Calculations on monoclinic CoFeNi<sub>3</sub>Pt<sub>3</sub> [C2/m] with MACE-MPA-0 (machine-learned potential) (remark: doubtful: the cell and its end members may not have kept one structure) yield an energy of mixing from FeCoPt6 and FeCoNi6 in the Fm-3m structure of -31.13 meV/atom.